Q: What does HSE03 give for a (11-20)-oriented surface of HgSnSr (space group P63mc) (4.9 Å film)?
A: The calculated lowest direct bandgap is 0.305 eV.

Task: estimate the DFT-HSE06 result for a (001)-oriented surface of CsO3 (space group P21/c) (3.9 Å film) (remark: doubtful: the cells may differ in a second way, such as a distortion that only some of them made, so their differences needn't come from the stated change).
Answer: calculated lowest direct bandgap 0.524 eV

Q: What does DFT-r2SCAN give for a (010)-oriented surface of AuCl4K5 (space group C2/m) (6.7 Å film)?
A: The calculated lowest direct bandgap is 3.626 eV.

Q: What does BEEF-vdW give for an isolated sheet of InSbTe3 (space group Pnma) (4 layers)?
A: The calculated lowest direct bandgap is 0.805 eV.

Q: What does evGW0@r2SCAN give for Cd2MgO3 (space group Cc)?
A: The calculated lowest direct bandgap is 1.906 eV.

Q: What does DFT (LDA) give for an isolated sheet of Ge3O8Sn5 (space group Pmm2) (1 layer)?
A: The calculated lowest direct bandgap is 1.320 eV.

Q: What does HSE12s give for Hg2Te3Zn (space group P3m1)?
A: The calculated lowest direct bandgap is 0.533 eV.

Q: What does optB88-vdW give for Cs2PdH2 (space group Pnnm)?
A: The calculated lowest direct bandgap is 1.693 eV.

Task: estimate the DFT-r2SCAN result for a (11-20)-oriented surface of Ag2BiPSr2 (space group P3m1) (9.3 Å film).
Answer: calculated lowest direct bandgap 0.888 eV

Q: What does HISS give for an isolated sheet of Mo3S5Te (space group Cm) (2 layers)?
A: The calculated lowest direct bandgap is 1.353 eV.

Q: What does DFT-HSE06 give for a (100)-oriented surface of F4La2S2Sr (space group I4/mmm) (8.0 Å film)?
A: The calculated lowest direct bandgap is 3.634 eV.

Q: What does HISS give for an isolated sheet of MoO11Ta2W (space group R3m) (1 layer)?
A: The calculated lowest direct bandgap is 5.045 eV.

Task: estimate the DFT-r2SCAN result for BiIn3S6 (space group P21/m).
Answer: calculated lowest direct bandgap 2.010 eV

Task: estimate the DFT-HSE06 result for a (010)-oriented surface of K2O7W2 (space group P21/c) (13.7 Å film).
Answer: calculated lowest direct bandgap 4.448 eV

Q: What does DFT-HSE06 give for a (100)-oriented surface of Ga2STe2 (space group Imm2) (10.3 Å film)?
A: The calculated lowest direct bandgap is 2.340 eV.

Task: estimate the DFT-HSE06 result for the (101) surface of ZrGeO4 (space group I41/a) (4.4 Å film).
Answer: calculated lowest direct bandgap 5.154 eV

Q: What does HISS give for a (100)-oriented surface of F3Li2Rb (space group I4/mmm) (7.7 Å film)?
A: The calculated lowest direct bandgap is 8.551 eV.

Task: estimate the HSE12s result for a (11-20)-oriented surface of Ag2KRbTe2 (space group P-3m1) (11.8 Å film).
Answer: calculated lowest direct bandgap 2.045 eV

Task: estimate the DFT-r2SCAN result for a (100)-oriented surface of AtBaH (space group P4/nmm) (7.1 Å film).
Answer: calculated lowest direct bandgap 3.408 eV

Q: What does DFT-HSE06 give for a (100)-oriented surface of Cl4IRb5 (space group C2/m) (6.8 Å film)?
A: The calculated lowest direct bandgap is 4.208 eV.

Task: estimate the DFT-HSE06 result for a (100)-oriented surface of AgInS2 (space group Pmn21) (10.3 Å film).
Answer: calculated lowest direct bandgap 1.812 eV
As measured, bulk AgInS2 (chalcopyrite, I-42d) has a band gap of 1.9 eV.

Task: estimate the DFT-HSE06 result for the (001) surface of LaSbO4 (space group C2/c) (6.1 Å film).
Answer: calculated lowest direct bandgap 3.802 eV

Task: estimate the HSE06+D3(BJ) result for a sheet of CaSn2S5 (space group Pmmn) (1 layer).
Answer: calculated lowest direct bandgap 2.390 eV and hole effective mass m_h* harmonically averaged over directions 0.645 mₑ

Q: What does HLE16 give for the (001) surface of BaMoO4 (space group P21/m) (7.5 Å film)?
A: The calculated lowest direct bandgap is 4.262 eV.
When bulk BaMoO4 (scheelite, I41/a) is measured, the optical gap is 4.47 eV (powder, ball-milled 30 min at 850 rpm, crystallite size 27 nm, UV-Vis absorption).